First-principles data

1. hydroxyl-covered monoclinic ZrO2(-111) with a bridging OH density of 4.5 × 10¹⁴ cm⁻², surface Zr atom (bonded to 6 O; 1.3 Å below the adsorbate-free surface's top heavy atom) beside the adsorbed product of the step O-H* + (O)2Zr(C5H5)(NMe2)* → (O)3Zr(C5H5)* + HNMe2 (earlier: ZrCp(NMe2)3 binds at O-H and loses NMe2 as HNMe2, then the grafted group loses NMe2 as HNMe2 to another O-H), surface coverage 0.75 nm⁻²: r2SCAN+rVV10 (remark: the product may have lower forms) shortest Zr–O bond length 1.97 angstrom, d_max(Zr–O) 2.32 angstrom
2. reaction of HF with Sn(OH)3–OSn(OH)3 (model compound for SnO2) that cleaves the Sn–O linkage in aqueous solution, with 6 more explicit water molecules and 1 mol dm⁻³ etchant, entering group attaches to the metal first, not the most favourable route found: LC-ωPBE-D3(BJ)/SMD//B3LYP-D4 (remark: this method missed its lab check; the metal has fewer neighbors than in many solids, so may react far more easily than its film; the metal may hold too few waters; ωB97M-V's barriers on metals are below measured ones; forms with a further bridge, which can be much lower, were left out) effective activation Gibbs energy at 25 °C (maximum rise above the lowest preceding minimum, reactants included) 59.4 kJ/mol